DFT results

| crystal | case | theory | remark | result |
|---|---|---|---|---|
| the aqueous cleavage of the Si-O bond of SiF2-O in the ring SiF2O(SiH2O) (a cluster model of strained SiO2) by acid hydrolysis with H3O⁺ | 3 further explicit waters, etchant at 1 mol/L, associative path | ωB97M-V/SMD//B3LYP-D4 | this method missed its lab check; no saddle was found, so a constrained structure stands in for it; probably too high, as the hydronium must stay beside the bond | G_rel of the 1st TS (forming Si–O bond, 25 °C, zero at separated reactants) 37.3 kJ mol⁻¹ |
| Zn-O bond cleavage in Zn(OH)(H2O)2-OZn(OH)(H2O)2 (a cluster model for In, Ga, Zn or Sn oxides such as IGZO or ITO) by aqueous H3PO4 | 3 additional explicit H₂O, etchant at 1 mol L⁻¹, path starting with binding of the new group at the metal center | ωB97M-V/C-PCM//B3LYP-D4 | this method missed its lab check; in ωB97M-V/SMD it lies below a neighboring minimum, so is no barrier from that side; includes the metal's uptake of water; the metal may hold too few waters; forms with a further bridge, which can be much lower, were left out | G_rel of the 1st TS (forming Zn–O bond, 25 °C, zero at separated reactants) -59.8 kJ mol⁻¹ |
| the aqueous cleavage of the Si-O bond of Si(NHSiH3)(OSiH3)(OH)-OSiH3 (a cluster model of silicon oxynitride) by water | 3 further explicit waters, in pure water, associative path | r2SCAN-D4/SMD//B3LYP-D4 | this method missed its lab check; in ωB97M-V/SMD it lies below a neighboring minimum, so is no barrier from that side | G_rel of the 1st TS (forming Si–O bond, 25 °C, zero at separated reactants) 45.6 kJ mol⁻¹; TS2 free energy referenced to the free reactants (H-transfer step, T = 25 °C) 64.8 kJ mol⁻¹; ΔG‡ for H transfer via TS3 measured from the separated reactants at 25 °C 65.6 kJ mol⁻¹; ΔG_TS4 relative to the sum of the isolated reactants (Si-O scission, T = 25 °C) 69.0 kJ mol⁻¹ |
| the aqueous oxidation of the Ge-Si bond of Ge(SiH3)3-SiH3 (a cluster model of SiGe) by HO2⁻ | 3 further explicit waters, etchant at 1 mol/L, multistep oxidation | LC-ωPBE-D3(BJ)/SMD//B3LYP-D4 | this method missed its lab check; the vibrations don't confirm a saddle | G_rel of the 1st TS (forming Si–O bond, 25 °C, zero at separated reactants) 38.4 kJ mol⁻¹ |
| aqueous cleavage of the Si-O bond of Si(CH2NH2)(OH)2-OSiH3 (a cluster model of a low-k film or a silane's monolayer) by acid hydrolysis with H3O⁺ | 3 additional explicit H₂O, etchant at 1 mol L⁻¹, associative reaction path | ωB97M-V/C-PCM//B3LYP-D4 | this method missed its lab check; in ωB97M-V/SMD it lies below a neighboring minimum, so is no barrier from that side | Gibbs free energy of the first transition state (Si-O bond formation and 2 H transfers) relative to the separated reactants at 25 °C -15.7 kJ mol⁻¹; ΔG(separated reactants → TS2) for Si–O bond cleavage with transfer of hydrogen at 25 °C -13.8 kJ mol⁻¹ |
| cleavage of the Si–Ge bond by HF in water for the SiH(SiH3)2-GeH3 cluster model of SiGe | 3 additional explicit H₂O, etchant at 1 mol L⁻¹, associative reaction path | r2SCAN-D4/SMD//B3LYP-D4 | this method missed its lab check; in ωB97M-V/SMD it lies below a neighboring minimum, so is no barrier from that side | Gibbs free energy of the first transition state (Si-F bond formation and 2 H transfers) relative to the separated reactants at 25 °C 72.5 kJ mol⁻¹; ΔG‡ for H transfer via TS3 measured from the separated reactants at 25 °C 100.0 kJ mol⁻¹ |
| Ge–Si oxidation by H2O2(aq) in SiGe modeled as the Ge(SiH3)(OH)2-SiH3 cluster | 4 more waters included explicitly, 1 mol dm⁻³ etchant, oxidation proceeds stepwise | LC-ωPBE-D3(BJ)/SMD//B3LYP-D4 | this method missed its lab check; in ωB97M-V/SMD it lies below a neighboring minimum, so is no barrier from that side | Gibbs free energy of the first transition state (Si-O bond formation and 2 H transfers) relative to the separated reactants at 25 °C 76.5 kJ mol⁻¹ |
| water-induced Si–O bond rupture in a low-κ organosilicate modeled as a Si(CH3)2(OH)-OSiH3 cluster in aqueous solution | associative pathway in pure water, 3 extra explicit H2O | PBE0-D3(BJ)/SMD//B3LYP-D4 | this method missed its lab check; in ωB97M-V/SMD it lies below a neighboring minimum, so is no barrier from that side | Gibbs free energy of the first transition state (Si-O bond formation and 2 H transfers) relative to the separated reactants at 25 °C 111.2 kJ mol⁻¹; ΔG(separated reactants → TS2) for Si–O bond cleavage with 2 transfers of H at 25 °C 124.1 kJ mol⁻¹ |
| NbO(OH)2-NHNbO(OH)2 + HF reaction in water (Nb–N cleavage, cluster model of an oxidized Nb nitride surface) | 3 additional explicit H₂O, etchant at 1 mol L⁻¹, path starting with binding of the new group at the metal center | LC-ωPBE-D3(BJ)/SMD//B3LYP-D4 | this method missed its lab check; in ωB97M-V/SMD it lies below a neighboring minimum, so is no barrier from that side; the vibrations don't confirm a saddle; includes the metal's uptake of water; the metal may hold too few waters; forms with a further bridge, which can be much lower, were left out | first transition-state free energy with respect to infinitely separated reactants (niobium–fluorine bond formation and hydrogen transfer, 25 °C) -49.9 kJ mol⁻¹ |
| aqueous cleavage of the B-O bond of B(OH)2-OSi(OH)3 (a cluster model of borosilicate glass) by H2O2 (keeping its O-O bond) | 3 additional explicit H₂O, etchant at 1 mol L⁻¹, associative reaction path | ωB97M-V/SMD//B3LYP-D4 | this method missed its lab check; in ωB97M-V/SMD it lies below a neighboring minimum, so is no barrier from that side | first transition-state free energy with respect to infinitely separated reactants (boron–oxygen bond formation and hydrogen transfer, 25 °C) 47.1 kJ mol⁻¹ |
| Si–Cl bond rupture by F⁻(aq) in the post-halogen-etch silicon model cluster Si(SiH3)3–Cl | 3 additional explicit H₂O, etchant at 1 mol L⁻¹, associative reaction path | ωB97M-V/C-PCM//B3LYP-D4 | this method missed its lab check; no saddle was found, so a constrained structure stands in for it; in ωB97M-V/SMD it lies below a neighboring minimum, so is no barrier from that side | G_rel of the 1st TS (forming Si–F bond, 25 °C, zero at separated reactants) 34.8 kJ mol⁻¹ |
| Ge(OSiH3)3-SiH3 + OH⁻(aq) (Ge–Si cleavage, cluster model of SiGe under native oxide) | 3 additional explicit H₂O, etchant at 1 mol L⁻¹, associative reaction path | LC-ωPBE-D3(BJ)/SMD//B3LYP-D4 | this method missed its lab check; in ωB97M-V/SMD it lies below a neighboring minimum, so is no barrier from that side | first transition-state free energy with respect to infinitely separated reactants (germanium–oxygen bond formation and hydrogen transfer, 25 °C) 40.8 kJ mol⁻¹ |